Calculated properties

Task: estimate the DD-RSH-CAM result for Cr_i in ordered Ge0.25Si0.75 (P-4m2, No. 115) (ordered alloy).
Answer: d_NN(Cr–Si) at q = +1 2.50 Å and d_NN(Cr–Si) at q = 0 2.50 Å